Formula	System	Method	Remark	Quadrupole coupling C_Q of ⁶⁷Zn [MHz]	Field-gradient asymmetry η
amorphous indium zinc oxide with an atomic In:Zn ratio of 2:1	Zn atom (bonded to 4 O; 3.74 Å from the defect) at an O vacancy holding one H (charge +1; as H on metal; the missing O was bonded to 3 In and 1 Zn; nearest metals In at 2.1 Å, Zn at 2.4 Å, In at 2.6 Å, In at 2.7 Å and In at 3.0 Å)	r2SCAN meta-GGA	such values missed their lab check; a learned potential made the glass; includes a lasting rearrangement of the glass	23.9	0.59